Computed values

Formula  Symmetry  Functional  Mass density [g/cm3]  Mean nearest-neighbour (NN) spacing [angstrom]  Lattice constant a [angstrom]  c-axis length [angstrom]  Average Sn-site bond length (4 nearest neighbors) [angstrom]
SnCd2Zn3O6  P3m1  GGA-PBE  5.895  2.066  3.430  17.57  2.328